Compound, System, Theory, Remark, E_seg vs. substitutional solute in bulk Rh (E_seg < 0: segregation favored) [eV]
Sn at the Σ9 (114)[1-10] symmetric tilt grain boundary in fcc Rh, "substituting for Rh 3.4 Å from the boundary plane, one solute atom per 1.23 nm²", r2SCAN, this method missed its lab check, -0.11